compound  symmetry  theory  computed minimum vertical band gap [eV]
Ge₃Hf₃N₈  Pm  AM05  1.622